Compound & Space group & System & Functional & Remark & Result \\
\hline
a-HfO2 with a surface OH coverage of 6.7 per nm² & - & reaction O-H* + HfCpCl3 → O-HfCl3* + CpH (HfCpCl3 = trichloro(cyclopentadienyl)hafnium) at a full inhibitor layer of bis(dimethylamino)dimethylsilane (bound by SiMe2(NMe2)2 + H* → SiC4H12N* + C2H7N; 1.7 per nm²), less one molecule per cell,, slab cell with a surface area of 1.19 nm² & rev-vdW-DF2//r2SCAN+rVV10 & not checked against measurements; one patch of a glass that a learned potential made; other bonds change too & energy of the separated products relative to the separated reactants -0.53 eV \\
elementary step AlCl2* + * → AlCl* + Cl* on Al3Ta(110) with Al termination & - & - & rev-vdW-DF2 & - & d(Al–Cl) at the transition state for the bond being cleaved 3.12 Å; magnitude of the imaginary frequency at the transition state in the rigid-slab approximation 42 cm⁻¹; q_Bader(ads) at the TS -0.80 e; E_ZPE(TS) − E_ZPE(IS) -0.01 eV \\
F-terminated bixbyite In2O3(111) (3.4 F nm⁻²) & - & reaction In* + 3 F* + 2 Zn(C2H5)2(g) → In vacancy + InF(C2H5)2(g) + 2 ZnF(C2H5)(g) at a top In atom (originally bonded to 3 O and 3 F), A = 1.78 nm² per surface cell & r2SCAN+rVV10 & this method missed its lab check on which materials etch & overall reaction energy per removed atom 5.46 eV \\
loss of the acac ligand from Al(acac)Cl2* yielding AlCl2* + acac* on the Al/Rh termination of RhAl(110) & - & acac: acetylacetonate & harmonic transition-state theory on RPBE//rev-vdW-DF2 & DFT didn't follow the whole path; the reactant is unbound in this method, so this means little & log10 of the forward rate coefficient in s⁻¹ at 200 °C 7.3; log10 of the forward rate coefficient in s⁻¹ at 300 °C 8.9; log10 of the forward rate coefficient in s⁻¹ at 400 °C 9.9 \\
amorphous In-Ga-Zn oxide (In:Ga:Zn = 10:1:1) & - & In atom (bonded to 6 O; 3.43 Å from the defect) at an O vacancy (charge 0; the missing O was bonded to 2 In and 1 Zn; nearest metals In at 1.7 Å, In at 1.9 Å, Zn at 2.1 Å, In at 3.4 Å and In at 3.5 Å) & HSE06 on r2SCAN geometries & such values missed their lab check, which had only other elements; a learned potential made the glass; it may ionize in a larger cell & C_Q (e²qQ/h) of ¹¹⁵In -288 MHz \\
In-Ga-Zn oxide (amorphous, 4:1:1 metal atomic ratio) & - & In atom (bonded to 6 O at 2.11 to 2.34 Å), pristine structure from quench run 3 & LAK on r2SCAN geometries & such values missed their lab check, which had only other elements; a learned potential made the glass & C_Q (e²qQ/h) of ¹¹⁵In -205 MHz \\
a-Al2O3 with a surface OH coverage of 7.2 per nm² & - & MoO2Cl2 adsorbed on a full inhibitor layer of 1,2-ethanedithiol (bound by ethanedithiol + OH* → C2H5S2* + H2O; 2.7 per nm²), less one molecule per cell,, slab cell with a surface area of 1.11 nm² & HSE06-D3(BJ)//r2SCAN+rVV10 & not checked against measurements; one patch of a glass that a learned potential made; the slab has a lower form & molecular ΔE_ads (negative for binding) -1.63 eV \\
α-cristobalite SiO2(101) with 4.9 Q³ silanols/nm² & - & C atom (bonded to 3 H and C; one of 4 alike) of intact adsorbed Ti(OEt)4, surface concentration Γ = 0.61 nm⁻² & r2SCAN+rVV10 & - & interatomic distance between bonded C and H atoms 1.09 Å; internuclear distance of the carbon-carbon bond 1.51 Å; z − z(top heavy atom of the adsorbate-free surface) 1.6 Å \\
P on S's site in free-standing monolayer 2H-MoS2 & - & - & r2SCAN+rVV10 & - & q at EF = E_VBM + Eg/2 -1 e \\
gaseous FSO3H & - & name: fluorosulfonic acid & B2GP-PLYP-D3(BJ)//ωB97X-D3(BJ) & not checked against measurements & EA_ad (anion is a loosely bound fragment complex) 2.29 eV; vertical photodetachment energy of the anion (loosely associated fragments) 4.29 eV \\
Sn atom occupying an Ta site in amorphous Ta4N5 & - & unweighted average over sites & RPBE on r2SCAN geometries & not checked against measurements; a learned potential made the glass; sites were chosen for an easy hop of the host's atom & migration barrier into a neighboring Ta vacancy 0.92 eV \\
an antiparallel bilayer of WSi2N4 on MoSi2N4 in AbBcBbA CbBaBbC stacking & - & sites lettered from the bottom, anions in capitals, strained to a common lattice & rev-vdW-DF2 with spin-orbit coupling & not checked against measurements & energy of the valence band top at the Gamma point measured from the vacuum level above -5.379 eV; contribution of layer 1 from the bottom to the valence band maximum 5 %; contribution of layer 2 from the bottom to the valence band maximum 95 %; energy of the conduction band bottom at K with the top-side vacuum level set to zero -3.846 eV; layer-resolved CBM weight (layer 1, numbered bottom to top) 100 %; layer-resolved CBM weight (layer 2, numbered bottom to top) 0.00 % \\
aqueous half-reaction [RuOF4(HF)] + 2 e⁻ ⇌ [RuF5(OH)]²⁻ & - & - & ωB97M-V/C-PCM//B3LYP-D4 with no outer waters and a literature proton hydration energy & the same calculation in ωB97M-V/SMD missed its lab check & E° vs SHE 2.41 V \\
an isolated pair of neutral Mg and Ta atoms & - & lowest electronic state found, spin-unrestricted & scalar-relativistic r2SCAN & - & net unpaired electron count at an internuclear distance of 0.25 Å 3; net unpaired electron count at an internuclear distance of 0.3 Å 3; net unpaired electron count at an internuclear distance of 0.35 Å 3; net unpaired electron count at an internuclear distance of 0.4 Å 3; net unpaired electron count at an internuclear distance of 0.45 Å 3; net unpaired electron count at an internuclear distance of 0.5 Å 3 \\
O(2×2)/Ru(0001) surface with hcp-site O at 1/4 ML coverage & - & C atom (bonded to 3 C and Ru; one of 2 alike) of intact adsorbed Ru(EtCp)2, surface concentration Γ = 0.99 nm⁻² & r2SCAN ΔSCF on r2SCAN+rVV10 geometries & not checked against measurements; the hole is probably overscreened in this small cell & core-level C 1s binding-energy shift (relative to C bonded to 3 C and Ru in gaseous Ru(EtCp)2, after adding the adsorbate-free surface's work function) 0.00 eV; final-state (screening) part of the C 1s shift (relative to C bonded to 3 C and Ru in gaseous Ru(EtCp)2, after adding the adsorbate-free surface's work function) -1.40 eV \\
dissociation of adsorbed NH into adsorbed H and N on Ir(111) & - & - & rev-vdW-DF2 & not checked against measurements & ΔE_rxn (species adsorbed separately) 0.21 eV \\
gaseous Mg(allyl) & - & name: (allyl)magnesium & PBE0-D3(BJ)//ωB97X-D3(BJ) & not checked against measurements & vertical ionisation energy (VIE) 6.91 eV; adiabatic ionization energy (AIE) 6.74 eV; EA_vert 0.82 eV; adiabatic EA 0.98 eV; first VDE of the corresponding monoanion 1.57 eV \\
ordered Hf0.5Zr0.5O2 & Pc & F on the O site, polar orthorhombic phase, alternating Hf/Zr (001) layers, charge state +1, O site coordinated by 2 Hf (2.04–2.13 Å) and 1 Zr (2.17 Å) & r2SCAN & - & ⟨q_Bader⟩ over 2 O atoms at 2.8 Å from the defect centre -1.33 e; Bader atomic charge at a single O site (distance to defect centre: 2.9 Å) -1.32 e; Bader atomic charge at a single O site (distance to defect centre: 3.0 Å) -1.32 e; Bader atomic charge at a single O site (distance to defect centre: 3.1 Å) -1.34 e; Bader atomic charge at a single Zr site (distance to defect centre: 3.2 Å) 2.67 e; Bader atomic charge at a single O site (distance to defect centre: 3.4 Å) -1.33 e \\
saddle point for WF6 + Si(OCH3)(OSiH3)3 → W(OSi(OSiH3)3)F5 + CH3F on the gas-phase potential energy surface & - & singlet path; second reactant: a molecular model of a methoxy group; surface modeled: silica & ωB97X-D3(BJ) & - & r_W–F (breaking bond) 2.01 Å; breaking-bond W-F MBO 0.64; r_C–O (breaking bond) 2.10 Å; breaking-bond C-O MBO 0.27; interatomic distance R(W-O) of the incipient bond 1.99 Å; forming-bond W-O Mayer BO 0.75 \\
GaN:Mg,O (rock salt, Mg cation fraction 8.33%, O anion fraction 8.33%) & - & no applied stress, one SQS realization with cell contents Ga44Mg4N44O4 & r2SCAN & the same calculation in r2SCAN+rVV10 missed its lab check & energy relative to the wurtzite-type (B4) structure 791.5 meV per formula unit \\
a-Si3N4 with 4.3 NH2/nm² and 4.3 NH/nm² & - & reaction N-H* + MoO2Cl2 → N-MoO2Cl* + HCl at a full inhibitor layer of methanesulfonic acid (bound by MeSO3H + NH2* → CH3SO3* + NH3; 3.4 per nm²), slab cell with a surface area of 1.16 nm² & r2SCAN+rVV10 & one patch of a glass that a learned potential made; the slab has a lower form & r‡(Mo–N) for the reacting atoms 2.07 Å; r‡(N–H) for the reacting atoms 1.44 Å; r‡(Mo–Cl) for the reacting atoms 2.71 Å; r‡(H–Cl) for the reacting atoms 1.47 Å \\
the reaction CHC* → CH* + C* on Si-terminated TaSi2(10-12) & - & - & optB88-vdW//rev-vdW-DF2 & the same calculation in rev-vdW-DF2 missed its lab check & Ea from the adsorbed reactant 1.13 eV \\
B1 MgO & - & interstitial N atom & DD-RSH-CAM & a lower state may be missing; a further charge may be stable; the carriers may be the host's own; a charge may not be stable; this method missed its lab check & q_max (stable charge states) 3 e \\
Al- and Ta-codoped o-Hf0.5Zr0.5O2 (Pca2₁), Al at 3.12% and Ta at 3.12% of the cation sublattice & - & zero pressure, single Hf15Zr15AlTaO64 SQS realization, uniform (no nucleation or domain walls) switching via Pbcm with through-plane O displacement past the cations & PBEsol & not checked against measurements & ferroelectric switching barrier 148.4 meV per formula unit; relative energy of the reversed state (initial state = 0, dopants not redistributed) -1.1 meV per formula unit; spontaneous polarisation along c, taken as half the switched charge 70.0 μC cm⁻² \\
rutile-type TiO2 with 2 substitutional Ga on the Ti sublattice and 1 vacancy on the O sublattice per 8-formula-unit cell & - & lowest-energy configuration found, (101) film epitaxially strained to IrO2, space group P1, ideal rutile axes, single domain at 0 K and constant strain & PBEsol & the same calculation in r2SCAN+rVV10 missed its lab check; for one orientation of the dopants; undoped rutile TiO2 comes out much too soft & lowest principal value of the static dielectric constant κ 53.6; middle eigenvalue of the static dielectric tensor 77.8; ε_static (largest eigenvalue) 118 \\
gas-phase dissociative electron attachment e⁻ + V(NMe2)3 → V(NMe2)2 + NMe2⁻ & - & - & r2SCAN-D4//ωB97X-D3(BJ) & not checked against measurements & minimum energy thermochemically required for the reaction at 0 K 2.62 eV \\
clean ruthenium (0001) versus OH-terminated amorphous SiO2 (4.1 OH/nm²) & - & initial uptake of bis(acetylacetonato)dicarbonylruthenium after the inhibitor (dimethylamino)trimethylsilane (100 Pa; a full layer wherever it stays), precursor gas at 10 Pa & transition-state theory on r2SCAN+rVV10 (no better than guessing on published processes) & this method missed its lab check on sticking probabilities; first steps on ideal surfaces, not a film's selectivity; one patch of a glass that a learned potential made; the limits are for a further step that takes 1 s or no time; the slab has a lower form; this approach missed its lab check on selectivity; uptake on Ru(0001) is rough; uptake on SiO2 is rough & lower limit of log_10[R_uptake(Ru(0001))/R_uptake(SiO2)] at 150 °C 29.8; lower limit of log_10[R_uptake(Ru(0001))/R_uptake(SiO2)] at 250 °C 24.1; log10(uptake rate on Ru(0001) / uptake rate on SiO2) at 150 °C, upper limit 36.6; log10(uptake rate on Ru(0001) / uptake rate on SiO2) at 250 °C, upper limit 28.1 \\
parallel bilayer of HfSe2 on ZrSe2 midway between AbC AbC and AbC BcA stacking & - & registry given bottom first, anions in caps, strained to a shared lattice constant a & optB86b-vdW & not checked against measurements & electrostatic potential of the top vacuum region relative to the bottom one 40.6 mV \\
Na atom occupying an Cu site in amorphous Cu50Ta50 & - & unweighted average over sites & PBEsol on r2SCAN geometries & not checked against measurements; a learned potential made the glass; only 1 site gave a value; sites were chosen for an easy hop of the host's atom & migration barrier into a neighboring Cu vacancy 0.46 eV \\
free-standing ZrO2 slab (parent phase: tetragonal P42/nmc, orientation: (110), cation layers: 6) & - & clean surfaces, relaxed under symmetry constraints at biaxial strain ε = +3%, indices of the 3.6 × 3.6 × 5.2 Å bulk cell & r2SCAN+rVV10 & not checked against measurements; keeps its phase only while its symmetry is held & average nearest-neighbour bond length in cation plane 1 counted inwards from the surface (mean of upper and lower faces) 2.114 Å; average nearest-neighbour bond length in cation plane 2 counted inwards from the surface (mean of upper and lower faces) 2.166 Å; average nearest-neighbour bond length in cation plane 3 counted inwards from the surface (mean of upper and lower faces) 2.148 Å \\
interstitial O in amorphous InGaZnO4 & - & at a site where it rests at charge 0 as a peroxide ion, with O bonded to Ga at 1.95 Å, Ga at 2.16 Å, and O bonded to Zn at 1.99 Å, Ga at 2.03 Å, Fermi level at the conduction band minimum, against ½O2 & HSE06 & a learned potential made the glass; not checked against measurements, and a related check on crystals missed; a single hole may be bound too weakly; one site in one model; includes a lasting rearrangement of the glass & E_form, charge state -1 0.65 eV \\
otherwise hydrogen-terminated silicon (001)-(2×1) with one antimony atom just below the adsorption site & - & reaction Si2H6(g) → SiH3* + SiH3* (dissociative adsorption) at the two atoms of one dimer (bare Si and bare Si), lateral cell area of 2.36 nm² & transition-state theory on HSE06-D3(BJ)//r2SCAN+rVV10 & r2SCAN+rVV10 missed its lab check on barriers; a lower path may exist & log k (base 10, s⁻¹) referenced to the adsorbed state, T = 800 °C 4.9; log k (base 10, s⁻¹) referenced to the adsorbed state, T = 1000 °C 6.0 \\